DFT results

1. BaTi6O13 in C2/m: r²SCANh theoretical band gap 4.17 eV
2. CaGe5P6Se17S in Pc: r²SCAN+rVV10 incompressibility 23 GPa
3. Li3SbSe3 in Pna21: r²SCAN+rVV10 mass per unit volume 4.07 g cm⁻³, signed distance to the hull of all other phases (positive above) 10 meV atom⁻¹, cohesion energy 3.26 eV/atom
4. TiNb4WSn2 in P-4m2: r²SCAN incompressibility 174 GPa